{"formula": "gallium aluminum nitride (GaAl₃N₄)", "sg": "Pmc2₁, No. 26", "case": "ordered Pmc21 structure with 33% unlike-atom pairs", "xc": "MACE-MPA-0 (machine-learned potential)", "energy per atom referenced to the Pmc21-ordered phase with 42% unlike pairs [meV atom⁻¹]": -1.479}